We ran vdW-DF3-opt1 on CuInSn2 (P4/mmm) (remark: doubtful: it includes the strain energy of another functional's geometry) and found that its formation energy is 0.1 eV/atom.

We ran WC on Fe5Co4Ge (C2/m) and found that its DOS within ~0.2 eV of EF is 0.583 states/eV per atom, its spin polarization near EF is -32.35 % and its largest local spin magnetic moment μ_spin is 2.765 Bohr magnetons.

We ran r²SCAN on a (110)-oriented surface of CaInLaZn (F-43m) (5.3 Å thick film) and found that its surface energy per unit area is 0.8 J m⁻².

We ran GGA-PBEsol on Hg2MgSe3 (Imm2) (remark: doubtful: the gap is so narrow that the bands may be crossed or inverted) and found that its theoretical minimum direct energy gap is 0.069 eV.

When Mg11YCu (C2/m) is calculated with r2SCAN+D3(BJ)-ATM, the DOS within ~0.4 eV of EF is 0.408 states/eV per atom.

We ran r²SCAN on a (100)-oriented surface of Au2BiPd2 (P4/mbm) (7.2 Å thick film) and found that its avg. NN distance rNN is 2.689 Å, its z_max − z_min of the slab's atomic positions is 5.453 Å and its shortest nearest-neighbor distance is 2.653 Å.

We ran r2SCAN+rVV10+SOC on H6IrNaRa (F-43m) and found that its mean atomic volume is 14 Å3/atom.

When an isolated sheet of HfSe8TiV2 is calculated with GGA-PBEsol, the DOS within ~0.4 eV of EF is 0.530 states/eV per atom, the spin polarization near EF is 35.01 % and the largest local spin magnetic moment μ_spin is 0.847 Bohr magnetons.

When a neutral vacant Si site (site 2 of 4) in C3Si2Ta (Cm) (36-atom supercell) is calculated with r²SCAN, the DOS within ~0.4 eV of EF is 0.167 states/eV per atom.

When Y2Rh2Zn (Immm) is calculated with vdW-DF-cx (remark: doubtful: it includes the strain energy of another functional's geometry), the formation energy is -0.8 eV/atom.

We ran GGA-PBEsol on Co4Ni4Pt5 (I4/m) and found that its softest optical mode frequency at q = 0 (negative if unstable) is 90.10 cm^-1.

When a neutral vacant O site (site 3 of 5) in GeLu2O7Si (Cm) (33-atom supercell) is calculated with RS-DDH, the theoretical largest energy gap near the Fermi level is 6.578 eV and the theoretical gap between the highest occupied and lowest unoccupied levels is 6.578 eV.